DFT results

At the HSE06 hybrid DFT level, the (010) surface of Ga5P4Sb [Cm] (5.9 Å film) shows a computed Eg (direct) of 1.281 eV.

At the PBEsol+DMFT level, a lead substitutional on thallium (Pb_Tl) in Pd3TlH [Pm-3m] (substituted fraction x = 1/7) shows a max. long-lived d moment (PM state) of 0.018 μB and a largest instantaneous d-electron local moment of 0.679 μB.

At the HSE06 hybrid DFT level, a sulfur substitutional on fluorine (S_F) (site 2 of 3) in FrY2F7 [Cmmm] (substituted fraction x = 1/21) (remark: doubtful) shows a maximum local spin moment of 0.751 μB.

According to r2SCAN meta-GGA, a silver substitutional on palladium (Ag_Pd) (site 2 of 2) in Co3Pd4Ni [P-6m2] (25% Ag doping) has a DOS within ~0.4 eV of EF of 0.902 states/eV per atom, a spin polarisation near the Fermi level of -67.29 %, a total magnetization of the cell of 7.576 μB and a maximum local spin moment of 2.157 μB.

At the PET-OMat-S (machine-learned potential) level, ordered BaMnRhAs1.5P0.5 [C2] shows a heat of formation of -0.76 eV atom⁻¹.

At the HSE06 hybrid DFT level, HfTiSn [P-62m] shows a DOS within ~0.4 eV of EF of 0.456 states/eV per atom.

According to WC, Ga2SeSTe [Cc] has an optical transition energy (median) of 4.642 eV.

According to DFT (PBEsol), Ba2AgHg3Ga6 [P-6m2] has a heat of formation of -0.30 eV atom⁻¹.

At the HLE16 level, the BaCoTe2O8 (100) surface [C2/m] (8.4-Å-thick slab) shows a magnetic moment per atom of 0.25 μB per atom.

At the HSE06 hybrid DFT level, an aluminum substitutional on indium (Al_In) in ordered In0.25Ga0.75As0.5Sb0.5 [C2] (substituted fraction x = 1/4) shows a computed largest gap near EF of 0.806 eV and a computed energy separation between the highest filled and lowest empty states of 0.806 eV.

At the HSE03 level, the NiAu3 (110) surface [P4/mmm] (10.2-Å-thick slab) shows an electron work function of 5.06 eV.

At the DFT-LDA level, a palladium substitutional on lead (Pd_Pb) in lead(IV) oxide (PbO2) [Pnma] (substituted fraction x = 1/8) (remark: doubtful: it includes the strain energy of another functional's geometry) shows an energy of substitution of 1.61 eV.

At the r2SCAN meta-GGA level, Ca2Ti2SnO8 [C2/m] shows an atomic volume of 13.0 A^3/atom.

According to r2SCAN meta-GGA, the BaSiTe3 (100) surface [P-1] (16.9-Å-thick slab) has a computed Eg (direct) of 1.440 eV.

At the DFT (PBEsol) level, Ti2TaCu6 [P6/mmm] shows a minimum optical phonon frequency ω_min at the Γ point (imaginary modes negative) of 96.03 cm-1.

According to AM05, Cd3SnSe4 [I-42m] has a directional harmonic mean hole mass ⟨1/mh*⟩⁻¹ of 0.754 m_0.

According to CHGNet 0.3.0 (machine-learned potential), the (010) surface of Ti3C2O [C2/m] (9.1 Å film) has a surface energy of 1.49 J/m^2.

According to r2SCAN meta-GGA, a cobalt substitutional on nickel (Co_Ni) in Ti3NiS6 [P-31c] (substituted fraction x = 1/4) has an energy of substitution of 0.23 eV.

At the HSE06 hybrid DFT level, the Au2Cu (001) surface [I4/mmm] (21.9-Å-thick slab) shows a DOS within ~0.2 eV of EF of 0.249 states/eV per atom.

At the HSE06 hybrid DFT level, the (11-20) surface of Ti4C2AsP [P-6m2] (7.8 Å film) (remark: doubtful: it includes the strain energy of another functional's geometry) shows a surface energy of 2.24 J/m^2.

According to HSE06 hybrid DFT, ordered Al0.625Ga0.375P0.25Sb0.75 [Pm] has a computed VBM–CBM gap of 0.36 eV.

At the r2SCAN+D3(BJ) level, the BaMgAl2Si (010) surface [Imm2] (9.2-Å-thick slab) (remark: doubtful: it includes the strain energy of another functional's geometry) shows a surface energy of 1.06 J/m^2.

According to DFT (PBEsol), a niobium substitutional on zirconium (Nb_Zr) in ZrCu2Ga [P6_3/mmc] (substituted fraction x = 1/8) has an energy of substitution of 1.12 eV.

At the optPBE-vdW level, the RhGe4 (10-10) surface [P3_121] (14.3-Å-thick slab) shows a DOS within ~0.2 eV of EF of 0.332 states/eV per atom.

According to HSE06 hybrid DFT, the RaCa2As2 (11-20) surface [P-3m1] (7.3-Å-thick slab) has a computed VBM–CBM gap of 1.13 eV.

At the r2SCAN meta-GGA level, an indium substitutional on cadmium (In_Cd) (site 1 of 3) in ordered CdS0.6Se0.4 [C2] (substituted fraction x = 1/15) shows a lattice constant a of 13.42 Å, a lattice constant b of 6.003 Å, a unit cell dimension c of 9.485 Å, an average nearest-neighbor distance at the 4-coordinate dopant site of 2.596 Å and a change in average atomic volume of 1.218 %.

According to r2SCAN+D3(BJ), a neutral sulfur-site vacancy (V_S) (site 1 of 2) in AuSbS2 [P-1] (32 atoms per supercell) has a computed largest gap near EF of 0.936 eV and a computed energy separation between the highest filled and lowest empty states of 0.936 eV.

At the SevenNet-0 (machine-learned potential) level, a neutral C-on-S antisite in Hf4C3S [R-3m] (32-atom cell, from the pure elements) shows a formation energy E_f of 2.52 eV.

At the HSE06 hybrid DFT level, a selenium substitutional on bromine (Se_Br) (next to 2 Ge and 1 Mn) in Mn2GeBr6 [C2/m] (substituted fraction x = 1/24) shows a computed largest gap near EF of 2.755 eV, a total magnetization of the cell of 39 μB and a maximum local spin moment of 4.561 μB.

According to DFT (PBEsol), a strontium substitutional on barium (Sr_Ba) (10-fold site) in barium chromate(V) (Ba3Cr2O8) [R-3m] (substituted fraction x = 1/6) has a DOS within ~0.4 eV of EF of 0.397 states/eV per atom, a spin polarisation near the Fermi level of 98.02 %, a total magnetization of the cell of 4 μB and a maximum local spin moment of 0.716 μB.

At the r2SCAN meta-GGA level, a carbon substitutional on nitrogen (C_N) (3-fold site) in BaHf3N4 [P6_3/mmc] (substituted fraction x = 1/24) shows a DOS within ~0.4 eV of EF of 0.249 states/eV per atom.

At the r2SCAN+SOC level, the neutral scandium self-interstitial (Sc_i) in Sc6PtBi2 [P31m] (27 atoms per supercell) shows a DOS within ~0.4 eV of EF of 0.887 states/eV per atom.